{"formula": "GaAlO3", "sg": "R3c", "case": "(11-20) face, slab thickness = 9.7 Å", "xc": "LDA", "mean nearest-neighbor separation [Å]": 1.843, "vertical distance between the film's topmost and bottommost nuclei [Å]": 9.226, "shortest interatomic contact [Å]": 1.744}
{"formula": "ordered Sc0.25Ga0.25Al0.5N", "sg": "P4mm", "case": "(110) face, slab thickness = 8.6 Å", "xc": "PBE", "mean nearest-neighbor separation [Å]": 2.020, "vertical distance between the film's topmost and bottommost nuclei [Å]": 6.699, "shortest interatomic contact [Å]": 1.924}
{"formula": "ordered Hf0.5Zr0.5SSe", "sg": "Cm", "case": "nanosheet, N = 2 layers", "xc": "PBE+D3(BJ)", "mean nearest-neighbor separation [Å]": 2.583, "distance between the outermost atomic planes [Å]": 8.984, "mean interlayer distance [Å]": 5.932}
{"formula": "LiSrSb", "sg": "Pnma", "case": "(010) face, slab thickness = 7.1 Å", "xc": "LDA", "mean nearest-neighbor separation [Å]": 2.854, "vertical distance between the film's topmost and bottommost nuclei [Å]": 6.700, "shortest interatomic contact [Å]": 2.655}